## Nb2V3Tl (space group Amm2)
DFT-r2SCAN results
average distance d_avg from Nb to the 2 nearest atoms: 2.614 Å